First-principles data

[LDA (CP2K, unrelaxed, basis: double-ζ polarised, transmission mesh ang: 130)] a Σ13(510) grain boundary in Mo with C in hole 1: specific grain boundary resistance = 0.6282 fΩ m²
[PET-MAD (a learned potential)] Al jump along Si⁰–Si³⁺–O at Si(001)/SiO2 with interface roughness (entry 17, d_Si–Si = 2.35 Å, θ_Si–O–Si = 140°): site energy difference (final site minus initial site) = -0.156 eV, E_m = 0.87 eV
[PET-MAD (a learned potential)] Si migration along the Si⁰-Si³⁺-O path at the Si(001)/SiO2 interface (model A, entry 1, Si-Si bond length 2.39 Å, Si-O-Si bond angle 118°): energy of formation relative to the atom in the silicon crystal = 3.55 eV, E_m = 1.15 eV
[LDA (SIESTA, unrelaxed, minimal basis)] Σ11(113) grain boundary in iridium with carbon occupying interstitial position 1: specific grain boundary resistance = 0.32 fΩ m²
[PET-MAD (a learned potential)] atomic oxygen on a Nb monolayer on Ir/Nb(110): ΔE_ads(O, θ = 1/4 ML) = -6.54 eV, differential O adsorption energy from 1/4 to 1/2 ML = -5.92 eV, ΔE_ads(O, 1/2 → 1 ML) = -5.00 eV, wavenumber of the perpendicular mode of adsorbed O at 1/4 ML = 470 1/cm
[CCSD(T) at the basis limit] the reaction of HF with F2(HO)Si-OCH3: barrier = 0.600 eV, energy of reaction (Δ_rE) = -0.275 eV
[PET-MAD (a learned potential, grain ang: 18, relaxed ang: 14)] C-decorated Σ11(113) Cu GB (interstitial positions 1 and 3 occupied, 3-fold cell): segregation energy per point defect = -0.523 eV, grain boundary energy (GBE) = -0.182 J/m^2, excess volume per unit area = 0.511 Å
[the mean of r2SCAN and BEEF-vdW] O* on the Os monolayer of Os/Ir/Ag(111): ΔE_ads(O, θ = 1/4 ML) = -3.38 eV, differential O adsorption energy from 1/4 to 1/2 ML = -2.45 eV, ΔE_ads(O, 1/2 → 1 ML) = -1.92 eV, ΔWF at 1/4 ML coverage = 0.06 eV, wavenumber of the perpendicular mode of adsorbed O at 1/4 ML = 436 1/cm, energy change ΔE for reversing the order of the top two layers beneath an oxygen adlayer = 0.46 eV per atom
[r2SCAN (our DFT code, unrelaxed, k points: 4)] selenium dopant occupying germanium site 3 in atomic plane 1, surrounded by 1 Ti, 2 Ge and 1 Si atoms, in sample 2 of the interface between Si0.5Ge0.5 and amorphous Ti0.33(Si,Ge)0.67: impurity segregation energy from the bulk = -1.75 eV, ΔSBH for electrons = -0.492 eV
[PET-MAD (a learned potential)] As jump across site 5 (∠Si–O–Si = 134°) along Si³⁺–O–Si⁴⁺ in model A of the Si(001)–SiO2 interface: site energy difference (final site minus initial site) = 0.347 eV, E_m = 0.839 eV
[a tunnelling model on HSE06 + SOC] In-on-Si defect in atomic layer 4 (site 1, next to 4 Si atoms) of the Si/amorphous Ti0.50Si0.50 junction, sample 11: log10 of the specific contact resistivity in Ω·cm² = -9.09
[DFT (r2SCAN)] Σ = 11 (113) boundary in molybdenum: grain boundary energy (GBE) = 2.04 J/m^2, excess volume per unit area = 0.305 Å, specific grain boundary resistance = 0.8152 fΩ m²